First-principles data

pristine Cu₂O (111) facet, surface Cu atom (bonded to 2 O; 1.1 Å below the adsorbate-free surface's top heavy atom; one of 2 alike) beside reacted AlMe3 (split into CH3Al (on O), CH3 (on O) and CH3CuO (with CuO from the slab, with no bond to the surface)), coverage 0.81 per nm² by r2SCAN ΔSCF on r2SCAN+rVV10 geometries (remark: its lab check passed, but had no case like this; another termination may be more stable; the surface is metastable, as it has a lower form; includes a rearrangement of the slab; other products may be lower; less sure for a transition metal in a compound) => E_B(Cu 2p3/2) − E_B(substrate Cu 2p3/2) 0.13 eV, Cu 2p3/2 XPS shift due to initial-state effects, measured from the substrate's own peak -0.04 eV, Cu 2p3/2 final-state shift vs. the substrate line 0.17 eV